Calculated properties

We ran PBEsol on rescaled r2SCAN geometries (VASP) on Be_Ga at the (110) APB in cubic gallium antimonide (GaSb) (F-43m, cubic) (charge state -1, relative to its bulk site) (remark: not checked against measurements) and found that its site energy (1.0 Å from the fault's middle, beside 1 Ga and 3 Sb) is 0.165 eV and its site energy (3.3 Å from the fault's middle, beside 4 Sb) is -0.013 eV.

We ran r2SCAN (VASP) on substitutional B on the Si site at the (111) extrinsic stacking fault in cubic silicon (Si) (Fd-3m, cubic) (0 charge state, dopant plus its carrier as at high doping levels, with respect to its bulk site) (remark: not checked against measurements) and found that its site energy (1.2 Å from the fault's middle, in cubic stacking) is -0.039 eV, its site energy (2.0 Å from the fault's middle, in hexagonal stacking) is -0.007 eV, its site energy (4.3 Å from the fault's middle, in hexagonal stacking) is 0.004 eV, its site energy (5.1 Å from the fault's middle, in cubic stacking) is -0.027 eV and its site energy (13.8 Å from the fault's middle, in cubic stacking) is -0.001 eV.

When Zr_Ga at the ISF on the (111) plane in cubic gallium phosphide (GaP) (F-43m, cubic) (charge state +1, relative to its bulk site on the lower-energy side of the polar fault) is calculated with r2SCAN (VASP) (remark: not checked against measurements; uncertain by about 0.005 eV from the potential step across the fault), the site energy (0.4 Å from the fault's middle towards the cation face, in hexagonal stacking) is -0.151 eV, the site energy (2.8 Å from the fault's middle towards the anion face, in hexagonal stacking) is -0.079 eV, the site energy (3.6 Å from the fault's middle towards the cation face, in cubic stacking) is -0.086 eV, the site energy (5.9 Å from the fault's middle towards the anion face, in cubic stacking) is -0.003 eV and the site energy (9.9 Å from the fault's middle towards the cation face, in cubic stacking) is 0.002 eV.

We ran PBEsol on rescaled r2SCAN geometries (VASP) on vacancy on the Al sublattice at the (111) antiphase domain boundary of cubic scandium trialuminide (Al3Sc) (Pm-3m, cubic) (displacement vector 1/2[1-10], relative to its bulk site) (remark: not checked against measurements) and found that its site energy (1.1 Å from the fault's middle, beside 8 Al and 4 Sc) is 0.288 eV and its site energy (1.1 Å from the fault's middle, beside 9 Al and 3 Sc) is -0.259 eV.

When Tl_In at the ISF on the (111) plane in cubic indium arsenide (InAs) (F-43m, cubic) (charge state 0, relative to its bulk site) is calculated with r2SCAN (VASP) (remark: not checked against measurements), the site energy (0.4 Å from the fault's middle towards the cation face, in hexagonal stacking) is 0.008 eV, the site energy (3.1 Å from the fault's middle towards the anion face, in hexagonal stacking) is 0.000 eV, the site energy (4.0 Å from the fault's middle towards the cation face, in cubic stacking) is 0.009 eV and the site energy (11.1 Å from the fault's middle towards the cation face, in cubic stacking) is 0.000 eV.

When substitutional As on the Si site at the (3,1) single Shockley stacking fault on the (0001) plane in hexagonal silicon carbide (SiC) (P6_3mc, hexagonal) (4H polytype, Zhdanov notation read toward the Si face, charge state +1, relative to its bulk h site on the lower-energy side of the polar fault) is calculated with r2SCAN (VASP) (remark: not checked against measurements; uncertain by about 0.005 eV from the potential step across the fault), the site energy (0.9 Å from the fault's middle towards the anion face, in cubic stacking) is 0.026 eV, the site energy (1.6 Å from the fault's middle towards the cation face, in hexagonal stacking) is 0.073 eV, the site energy (3.5 Å from the fault's middle towards the anion face, in cubic stacking) is 0.000 eV, the site energy (4.1 Å from the fault's middle towards the cation face, in hexagonal stacking) is 0.047 eV and the site energy (13.5 Å from the fault's middle towards the anion face, in cubic stacking) is 0.001 eV.

We ran PBEsol on rescaled r2SCAN geometries (VASP) on Te substituting for Al at the (111) coherent twin boundary in cubic aluminum (Al) (Fm-3m, cubic) (with respect to the same site in the bulk) (remark: not checked against measurements) and found that its site energy (0.0 Å from the fault's middle, in hexagonal stacking) is -0.122 eV and its site energy (2.3 Å from the fault's middle, in cubic stacking) is -0.054 eV.

When Ge substituting for P at the (111) coherent twin boundary in cubic boron phosphide (BP) (F-43m, cubic) (rotational twin, q = -1, referenced to the corresponding bulk site on the polar fault's low-energy side) is calculated with PBEsol on rescaled r2SCAN geometries (VASP) (remark: not checked against measurements; uncertain by about 0.005 eV from the potential step across the fault), the site energy (1.0 Å from the fault's middle towards the cation face, in hexagonal stacking) is -0.088 eV and the site energy (1.6 Å from the fault's middle towards the anion face, in cubic stacking) is 0.016 eV.

When interstitial Na at the I3 (T2) stacking fault on (0001) in hexagonal germanium (Ge) (P6_3/mmc, hexagonal) (charge q = +1, vs. its ground-state bulk site) is calculated with HSE06 on r2SCAN geometries (VASP) (remark: not checked against measurements), the site energy (0.0 Å from the fault's middle, beside 6 Ge) is 0.015 eV.

When Ga substituting for In at the (111) coherent twin boundary in cubic indium phosphide (InP) (F-43m, cubic) (rotation-type twin, net charge 0, vs. the equivalent bulk site) is calculated with HSE06 on r2SCAN geometries (VASP) (remark: not checked against measurements), the site energy (1.3 Å from the fault's middle towards the anion face, in hexagonal stacking) is 0.016 eV and the site energy (2.1 Å from the fault's middle towards the cation face, in cubic stacking) is 0.001 eV.

When Cd on Au's site at the coherent twin boundary on (111) in Au (Fm-3m) (relative to its site in the bulk) is calculated with r2SCAN (VASP) (remark: not checked against measurements), the site energy (0.0 Å from the fault's middle, in hexagonal stacking) is -0.023 eV, the site energy (2.4 Å from the fault's middle, in cubic stacking) is -0.016 eV and the site energy (4.8 Å from the fault's middle, in cubic stacking) is -0.005 eV.

When As_Al at the ISF on the (111) plane in cubic aluminum antimonide (AlSb) (F-43m, cubic) (charge state 0, relative to its bulk site) is calculated with PBEsol on rescaled r2SCAN geometries (VASP) (remark: not checked against measurements), the site energy (0.5 Å from the fault's middle towards the cation face, in hexagonal stacking) is -0.129 eV and the site energy (3.1 Å from the fault's middle towards the anion face, in hexagonal stacking) is -0.028 eV.

When the Mo solute atom at the (111) surface of cubic copper (Cu) (Fm-3m, cubic) (with respect to substitutional Mo on a mid-terrace top-layer Cu site, unreconstructed stepped (332) surface with 11.7 Å wide terraces separated by close-packed, {111}-microfaceted B steps, one Mo every 7.6 Å along the step direction) is calculated with r2SCAN+rVV10 on rescaled PBEsol geometries (remark: not checked against measurements; a single point with large forces left, so relaxing it would change the energy; relaxed with another moment than this method's; a lower electronic state may be missing), the site energy (in place of a step-edge Cu atom) is 0.17 eV, the site energy (in place of a top-layer Cu atom at the step's foot) is -0.26 eV, the site energy (attached to the step as an adatom, with the extra Cu atom at the bulk's energy) is 0.67 eV and the site energy (as an adatom on the terrace, with the extra Cu atom at the bulk's energy) is 1.34 eV.

We ran PBEsol on rescaled r2SCAN geometries (VASP) on helium interstitial at an intrinsic-type stacking fault with (111) fault plane in cubic gallium arsenide (GaAs) (F-43m, cubic) (charge q = 0, vs. its ground-state bulk site) (remark: not checked against measurements) and found that its site energy (1.8 Å from the fault's middle towards the anion face, beside 3 Ga and 3 As) is -0.171 eV.

We ran r2SCAN (VASP) on Al_Ag at the ISF on the (111) plane in cubic silver (Ag) (Fm-3m, cubic) (with respect to the same site in the bulk) (remark: not checked against measurements) and found that its site energy (1.2 Å from the fault's middle, in hexagonal stacking) is -0.016 eV, its site energy (3.6 Å from the fault's middle, in cubic stacking) is 0.002 eV, its site energy (5.9 Å from the fault's middle, in cubic stacking) is 0.003 eV and its site energy (10.7 Å from the fault's middle, in cubic stacking) is 0.000 eV.

We ran r2SCAN (VASP) on Ti_Ru at the ISF on the (111) plane in cubic ruthenium (Ru) (Fm-3m, cubic) (with respect to the same site in the bulk) (remark: not checked against measurements) and found that its site energy (1.1 Å from the fault's middle, in hexagonal stacking) is 0.151 eV, its site energy (3.2 Å from the fault's middle, in cubic stacking) is 0.024 eV, its site energy (5.4 Å from the fault's middle, in cubic stacking) is -0.067 eV and its site energy (9.8 Å from the fault's middle, in cubic stacking) is -0.001 eV.

We ran PBEsol on rescaled r2SCAN geometries (VASP) on Ca on In's site at the intrinsic stacking fault on (111) in InSb (F-43m) (charge -1, relative to its site in the bulk on the polar fault's lower-energy side) (remark: not checked against measurements; uncertain by about 0.005 eV from the potential step across the fault) and found that its site energy (0.5 Å from the fault's middle towards the cation face, in hexagonal stacking) is -0.088 eV and its site energy (3.3 Å from the fault's middle towards the anion face, in hexagonal stacking) is -0.063 eV.

We ran RPBE on rescaled PBEsol geometries on the Mn solute atom at the (110) surface of cubic molybdenum (Mo) (Im-3m, cubic) (referenced to substitutional Mn on a mid-terrace Mo site in the topmost layer, unreconstructed stepped (5 4 -1) with 11.5 Å terraces and step edges parallel to [1-11], one Mn every 8.1 Å along the step direction) (remark: not checked against measurements; a single point with large forces left, so relaxing it would change the energy) and found that its site energy (in place of a step-edge Mo atom) is -0.16 eV, its site energy (in place of a top-layer Mo atom at the step's foot) is 0.37 eV, its site energy (attached to the step as an adatom, with the extra Mo atom at the bulk's energy) is -0.04 eV and its site energy (as an adatom on the terrace, with the extra Mo atom at the bulk's energy) is 0.59 eV.

When S_C at the ISF on the (111) plane in cubic carbon (C) (Fd-3m, cubic) (charge state 0, relative to its bulk site) is calculated with PBEsol on rescaled r2SCAN geometries (VASP) (remark: not checked against measurements; a lower structure may be missing), the site energy (0.3 Å from the fault's middle, in hexagonal stacking) is -0.473 eV and the site energy (1.8 Å from the fault's middle, in hexagonal stacking) is -0.348 eV.